Calculated properties

When a molybdenum-for-titanium substitution in antiferrodistortive TiSrO3 (total magnetic moment 2 μB for q = 0 and 3 μB for q = -1) is calculated with hybrid DFT (HSE06) (remark: depends on the cell's size; may include a distortion of the host itself; such values missed their lab check), the E(q = 0, Req of q = -1) − E(q = 0, Req of q = 0) is 0.78 eV, the dimensionless Huang–Rhys coupling constant S for the defect relaxing in charge state 0 from its charge -1 geometry is 15, the 1D effective phonon energy ħΩ, charge 0, 0/-1 CCD is 41 meV, the E(q = -1, Req of q = 0) − E(q = -1, Req of q = -1) is 0.73 eV, the dimensionless Huang–Rhys coupling constant S for the defect relaxing in charge state -1 from its charge 0 geometry is 14 and the 1D effective phonon energy ħΩ, charge -1, 0/-1 CCD is 40 meV. We ran hybrid DFT (HSE06) on Ir on Zn's site in zinc-blende ZnSe (F-43m) and found that its lowest stable charge state q is -1 e. When a surface Cl atom (bonded to Al of the adsorbate; 1.4 Å above the adsorbate-free surface's top heavy atom) beside reacted AlMe3 (split into C2H6AlCl (with Cl from the slab, with no bond to the surface) and CH3 (on Si)) on (101) face of alpha-cristobalite (SiO2) bearing 4.9 chlorine atoms per square nanometer (adsorbate coverage of 0.61 per nm²) is calculated with r²SCAN on r²SCAN+rVV10 geometries (remark: other products may be lower), the Cl Bader charge (ground state) is -0.83 e and the Bader charge of Cl with the core hole (hole charge included) is 0.01 e. When an O atom (of a hydroxyl; neighbours In at 2.08 Å (which has 5 O), In at 2.10 Å (5 O); H at 0.997 Å; 1.0 Å from the defect) at interstitial H (charge +1; as a hydroxyl; nearest metals Zn at 2.5 Å, In at 2.6 Å, In at 2.7 Å, In at 3.1 Å and Zn at 3.1 Å) in amorphous In-Zn oxide (In:Zn = 2:1) (1 eV broadening, energy scale calibrated to ZnO's measured peak) is calculated with r²SCAN with half a core hole (remark: not checked against measurements; a learned potential made the glass; includes a lasting rearrangement of the glass), the σ_peak (O K-edge absorption, 1st of 2 peaks) is 0.66 Mb and the oxygen K-edge photoabsorption cross section at peak 2 of 2 is 1.56 Mb. We ran LAK on r²SCAN geometries on a Zn atom (bonded to 4 O; 3.58 Å from the defect) at interstitial H (charge +1; as a hydroxyl; nearest metals Zn at 2.4 Å, Ga at 2.5 Å, In at 2.7 Å, In at 2.7 Å and In at 3.0 Å) in amorphous oxide with a metal composition of In:Ga:Zn = 5:1:6 (remark: such values missed their lab check; a learned potential made the glass; includes a lasting rearrangement of the glass) and found that its C_Q(⁶⁷Zn) is 10.8 MHz. We ran a mean-field microkinetic model on rev-vdW-DF2 (worse than guessing on published processes) on thermal ALD of HfSi on Si-terminated HfSi(210) (axes b < c < a) from HfI4, then SiH4 (doses: 10 Pa for 2 s then 100 Pa for 10 s, with 5 s purges) (remark: this model missed its lab check; some by-products' volatility is assumed; no growth of HfSi; that may be false, as this functional puts deposition too far uphill) and found that its net areal density of Hf atoms added per cycle at 100 °C is 0.00 atoms/nm², its net areal density of Si atoms added per cycle at 100 °C is 0.00 atoms/nm², its net areal density of Hf atoms added per cycle at 200 °C is 0.00 atoms/nm², its net areal density of Si atoms added per cycle at 200 °C is 0.00 atoms/nm², its net areal density of Hf atoms added per cycle at 300 °C is 0.00 atoms/nm² and its net areal density of Si atoms added per cycle at 300 °C is 0.00 atoms/nm². We ran DFT (r2SCAN) on CdTe (F-43m) (in tension along [221], other stresses relaxed) (remark: this method missed its lab check) and found that its ideal tensile strength (ITS, first local maximum in true stress) is 5.70 GPa and its ratio of theoretical strength to Young's modulus (σth/E) is 0.125. When an In atom (bonded to 6 O; 2.63 Å from the defect) at interstitial H (charge +1; as a hydroxyl; nearest metals In at 2.5 Å, Ga at 2.6 Å, Zn at 2.6 Å, In at 2.6 Å and In at 2.7 Å) in amorphous In-Ga-Zn oxide (In:Ga:Zn = 3:1:1) is calculated with DFT (r2SCAN) (remark: such values missed their lab check, which had only other elements; a learned potential made the glass), the ¹¹⁵In quadrupolar coupling constant C_Q is -250 MHz and the asymmetry ηQ of the quadrupole coupling tensor is 0.47. When an iridium-for-cerium substitution in ceria (CeO2) (Fm-3m, no. 225) is calculated with DFT (r2SCAN) (remark: this charge state isn't settled), the nearest-neighbour distance dNN of Ir (neighbour: O), charge -1 is 2.11 angstrom, the Δr(Ir) from the lattice site, q = -1 is 0.00 angstrom, the nearest-neighbour distance dNN of Ir (neighbour: O), charge -3 is 1.99 angstrom and the Δr(Ir) from the lattice site, q = -3 is 1.33 angstrom. When layered hexagonal AlN alloyed with Ca and Zr (8.33% and 8.33% of the cation sublattice, respectively), flat layers imposed (epitaxially strained to the (0001) plane of the wurtzite phase at +3% biaxial strain, single Al40Ca4Zr4N48 SQS) is calculated with DFT (LDA) (remark: not checked against measurements), the relative energy (wurtzite film = 0) is 140.8 meV per formula unit. When an antiparallel bilayer of GaSe-type AlTe sliding from AbbA BaaB to AbbA CbbC stacking (stacking sequence read from the bottom up, capital letters denote anions) is calculated with optB86b-vdW (remark: not checked against measurements; sensitive to the choice of valence shells), the interlayer binding energy (in AbbA CbbC stacking) is 18.03 meV/Å², the sliding barrier out of AbbA CbbC stacking is 18.19 meV per unit cell, the sliding barrier per area (out of AbbA CbbC stacking) is 1.262 meV/Å², the sliding barrier height leaving AbbA BaaB stacking is 17.73 meV per unit cell and the peak interlayer shear stress (out of AbbA CbbC stacking) is 278 MPa. We ran DFT (r2SCAN) on the recoil ejection of AlF from the surface of initially bare Al(111), then modified (added F: 1.2 per nm²) (kick along the outward normal to the group AlF as a whole, which has 6 Al-Al bonds to the surface and whose Al lies 1.69 Å below the highest atom, 0.83 nm² cell at 0 K) and found that its average Al-Al bond length to the surface before the kick is 2.87 angstrom, its d_Al–F (intragroup, before kick) is 1.69 angstrom, its total Bader charge of the group before recoil is 0.12 e, its pre-kick Bader charge of the kicked Al is 1.01 e and its avg. Bader charge (bonded Al neighbors, pre-kick) is -0.02 e. When Ti diffusion along the coincidence interface of Cu(111) with Si-terminated 3C-SiC(111) (matched at 13:9 surface cells, rotated by 13.9°, SiC strained by -1.4% and -1.4%) is calculated with DFT (PBEsol) (remark: the same calculation in r2SCAN missed its lab check; an idealized interface), the vacancy-mediated migration barrier of substitutional Ti on Cu sites along [-101], as an Ti–vacancy pair is 1.36 eV and the vacancy-mediated migration barrier of substitutional Ti on Cu sites along [1-21], as an Ti–vacancy pair is 1.36 eV. When the homogeneous gas-phase protolytic reaction between MoOCl3 and HCOOH producing MoO(HCOO)Cl2 and HCl is calculated with r²SCAN-D4//ωB97X-D3(BJ) (remark: the same calculation in ωB97M-V missed its lab check on transition metals' reaction enthalpies), the reaction enthalpy ΔHr (298 K) is -20.4 kJ/mol. We ran r²SCAN on HSE06 geometries on C on O's site next to Mg on Al's site in α-Al2O3 (R-3c) (charge 0, spin 1/2, about C1 symmetry) and found that its summed spin population Σρ(Al) is 0.06 electrons, its summed spin population Σρ(C) is 0.70 electrons, its summed spin population Σρ(Mg) is 0.03 electrons and its summed spin population Σρ(O) is 0.21 electrons. We ran DFT (r2SCAN) on a Zn atom (neighbours O at 1.83 and 2.01 Å; H at 1.54 Å; nearest metal Ga at 3.03 Å; 1.54 Å from the defect) at an O vacancy holding one H (charge +1; as H on metal; the missing O was bonded to 1 Ga and 3 Zn; nearest metals Zn at 2.0 Å, Zn at 2.0 Å, Ga at 2.1 Å, Zn at 2.1 Å and Ga at 3.2 Å) in amorphous gallium zinc oxide with an atomic Ga:Zn ratio of 1:1 (remark: not checked against measurements; a learned potential made the glass; without the cell's charged background, about 0.2 eV higher per unit of positive charge; with the core hole its sign may differ) and found that its initial-state Zn 1s core-level binding energy shift relative to the Zn average in the defect-free film is 0.99 eV and its initial-state ΔBE(Zn 1s) vs. the same atom without the defect is 0.37 eV. We ran DFT (r2SCAN) on a Zn atom (bonded to 5 O; 3.51 Å from the defect) at interstitial H (charge +1; as a hydroxyl; nearest metals Ga at 2.4 Å, Ga at 2.5 Å, In at 2.6 Å, Ga at 2.7 Å and In at 3.0 Å) in amorphous oxide with a metal composition of In:Ga:Zn = 1:2:1 (remark: such values missed their lab check; a learned potential made the glass) and found that its C_Q(⁶⁷Zn) is 11.5 MHz and its asymmetry ηQ of the quadrupole coupling tensor is 0.31. When an O atom (of a hydroxyl; neighbours Zn at 1.95 Å (which has 4 O), Zn at 2.00 Å (4 O); H at 0.983 Å; 0.98 Å from the defect) at interstitial H (charge +1; as a hydroxyl; nearest metals Zn at 2.4 Å, Zn at 2.6 Å, Zn at 3.1 Å, Ga at 3.1 Å and Zn at 3.1 Å) in amorphous Ga-Zn oxide (Ga:Zn = 1:5) (1 eV broadening, energy scale calibrated to ZnO's measured peak) is calculated with r²SCAN with a full core hole (remark: such values missed their lab check; a learned potential made the glass), the O K-edge absorption onset at a cross section of 0.25 Mb is 533.29 eV, the O K-edge XAS centroid (528–548 eV) is 539.26 eV, the position of the 1st of 2 absorption peaks at the O K edge is 535.7 eV and the E_peak (O K-edge XAS, 2nd of 2 peaks) is 538.3 eV. We ran ωB97X-D3(BJ) on gaseous Zr(NHtBu)(OMe)3 (name: (tert-butylamido)trimethoxozirconium) and found that its zero-point energy is 7.147 eV. When a single gold adatom at a close-packed step of Ag(100) is calculated with r²SCAN+rVV10 (remark: this method missed its lab check on metal adatoms), the adatom adsorption energy at the lower step edge, referenced to the isolated atom (negative if bound) is -3.754 eV. When the Si-N cleavage reaction in silicon nitride wet etching by aqueous H2F3⁻ (model cluster Si(NHSiH3)F2-NHSiH3) (with 3 extra explicit water molecules and 1 M etchant, via an associative route) is calculated with ωB97M-V/SMD//B3LYP-D4 (remark: this method missed its lab check; rough, as its top isn't a saddle; ωB97M-V's Si-N barriers are far below those from measured etch rates), the ΔG‡ component at 25 °C from the electronic energy in vacuum is 25.9 kJ/mol, the continuum solvation contribution to the Gibbs energy of activation at 25 °C is 46.9 kJ/mol, the ZPE contribution to ΔG‡ at 25 °C is -13.3 kJ/mol, the thermal enthalpy contribution to the Gibbs free energy of activation at 25 °C is 2.4 kJ/mol and the entropic contribution (−TΔS‡) to the Gibbs free energy of activation at 25 °C is -7.5 kJ/mol. When adsorbed CH3CHNCH3 on Al-terminated Ni2Al3(10-11) is calculated with RPBE//rev-vdW-DF2 (remark: the same calculation in rev-vdW-DF2 missed its lab check on binding energies), the harmonic ΔG_ads at 200 °C, 10 Pa is 0.04 eV, the harmonic ΔG_ads at 300 °C, 10 Pa is 0.33 eV and the harmonic ΔG_ads at 400 °C, 10 Pa is 0.61 eV. We ran r²SCAN+rVV10 on an O atom (in Cl2OV; bonded to V, and to Hf of the surface) of the adsorbed product of the step O-H* + VOCl3 → O-VOCl2* + HCl on hydroxylated monoclinic HfO2(-111), with 2.3 terminal OH and 2.3 bridging OH per nm² (coverage 0.76 per nm²) (remark: the product may have lower forms) and found that its length of the O–V bond is 1.66 angstrom, its adsorbate–surface O–Hf bond length is 2.15 angstrom and its z − z(top heavy atom of the adsorbate-free surface) is 0.4 angstrom. When the etch step (*Si)2(*SiF)SiF → the surface without it + SiF2(g) (SiF2 leaving, with its neighbour's F; doped with As; As in place of a subsurface Si, two bonds from the site) on Si(100)-(2×1), with one F on each dimer atom (1.18 nm² cell) is calculated with HSE06-D3(BJ)//r²SCAN+rVV10 (remark: for the first to leave a perfect terrace; for very heavy doping, and the dopant's effect is uncertain by about 0.1 eV; its electronic state is in doubt; its k-points omit Γ, so the gap may be too wide), the calculated electronic band gap of the thin slab model at the end of the step, including surface states, with any evolved gas removed is 0.41 eV, the E_HOMO of the reacted slab (E_vac = 0, any gas product removed) is -5.92 eV and the lowest unoccupied eigenvalue of the reacted slab, referenced to the vacuum level, with no gas-phase products present is -5.51 eV. We ran r²SCAN+rVV10 on the reaction Si-OH + HBr → Si-Br + H2O of one molecule with one Si-OH bond in amorphous SiO2 containing one OH for every six silicon atoms (simulated as Si36O75H6) (at one 1.61 Å bond picked for a low transition state, with the attacked Si bonded to 4 O, and the leaving O to 1 H and 1 Si at an angle of 125° to the bond, with the molecule beside it, before it reacts) (remark: the glass is a bond-switching model) and found that its Bader charge on the attacked Si atom is 3.27 e, its Bader charge on the leaving O atom is -1.47 e, its partial charge (Bader) on the molecule's Br is -0.20 e and its Bader charge on the transferred H atom is 0.22 e. When an H atom (neighbours Ga at 1.64 Å (which has 3 O), In at 1.85 Å (3 O); nearest O at 2.69 and 2.73 Å) at an O vacancy holding one H (charge -1; as H on metal; the missing O was bonded to 1 In and 2 Ga; nearest metals Ga at 1.7 Å, In at 2.0 Å, Ga at 3.0 Å, Ga at 3.5 Å and Ga at 3.5 Å) in amorphous In-Ga oxide (In:Ga = 1:1) is calculated with LAK on r²SCAN geometries (remark: such values missed their lab check, which had only other elements; a learned potential made the glass; it may ionize in a larger cell; metals trap two of the electrons, and in HSE06 such forms are almost never as stable as charge +1; includes a lasting rearrangement of the glass), the NQCC C_Q for ²H is 0.088 MHz and the asymmetry ηQ of the quadrupole coupling tensor is 0.25. When one Si atom on free-standing monolayer h-BN with a single B vacancy whose 3 rim atoms are replaced by O is calculated with HSE06-D3(BJ) on r²SCAN+rVV10 geometries (remark: r2SCAN+rVV10 missed the one such barrier measured; bonds of the sheet break open; the atom probably desorbs more easily than it passes; partly strain, at r2SCAN+rVV10's lattice constant), the through-sheet diffusion barrier measured from the landing position is 2.18 eV. When the ligand redistribution SnCl2(g) + SiH(CH3)3(g) → SnHCl(g) + SiCl(CH3)3(g) is calculated with ωB97X-D3(BJ), the entropy of the singlet transition state relative to the separated reactants at 298 K and 1 bar is -170.6 J/(mol K) and the zero-point vibrational energy contribution to the enthalpy of activation from separated reactants along the singlet path is 1.6 kJ/mol. We ran PBEsol at r²SCAN's lattice on a complex of an interstitial beryllium atom and a scandium-for-gallium substitution in GaN (charge +2, Cs symmetry, local vibrational mode: the highest of 7, mainly a stretch of N-Be) and found that its mode frequency (harmonic) is 895 cm^-1. We ran HSE06-D3//r²SCAN+rVV10 on Cl2 on bare wurtzite-structured ZnO(10-10) (non-dissociative adsorption, θ = 0.75 nm⁻²) (remark: not checked against measurements; at best metastable, as a reacted form is lower in r2SCAN+rVV10) and found that its E_ads (negative for stable adsorption) is -0.71 eV. When the aqueous cleavage of the Ge-O bond of Ge(GeH3)2(OH)-OGeH3 (a cluster model of germanium's native oxide) by acid hydrolysis with H3O⁺ (with 3 extra explicit water molecules and 1 M etchant, via an associative route) is calculated with ωB97M-V/C-PCM//B3LYP-D4 (remark: this method missed its lab check), the Gibbs energy change ΔG for forming the prereaction complex from the separated reactants at 25 °C is 27.3 kJ/mol, the relative Gibbs energy of TS1 (Ge-O formation, 25 °C, separated reactants taken as zero) is 45.7 kJ/mol, the G(adduct intermediate) − G(separated reactants) at 25 °C is 33.1 kJ/mol, the free energy of the second transition state (Ge–O bond breaking and hydrogen transfer) with respect to the isolated reactants at 25 °C is 33.2 kJ/mol and the ΔG(separated reactants → product complex) at 25 °C is 37.8 kJ/mol. When an interstitial silicon atom in BiSbTe3 (P2/m, no. 10) (alloy with an ordered atomic arrangement) is calculated with hybrid DFT (HSE06) (remark: an unsure finite-size correction; a lower state may be missing; spin-orbit coupling matters here, and is left out; a less sure level; this method missed its lab check), the transition level ε(2+/4+) measured from the VBM is 0.47 eV and the transition level ε(2+/4+) measured down from the CBM is 0.17 eV.